First-principles data

| Crystal | System | Method | Remark | Ir 4f7/2 BE (vs. E_F, one-point calibration to experiment) [eV] | Ir 4f7/2 binding energy shift relative to the substrate peak [eV] |
|---|---|---|---|---|---|
| bare Ir(111) | surface Ir atom (bonded to 9 Ir, and to N of the adsorbate; 0.2 Å above the adsorbate-free surface's top heavy atom) beside reacted ZrCp(NMe2)3 (split into C9H17N2Zr (on Ir) and C2H6N (on Ir)), coverage 0.98 per nm² | RPBE ΔSCF on r2SCAN+rVV10 geometries | its lab check passed, but had no case like this; other products may be lower | 60.91 | 0.10 |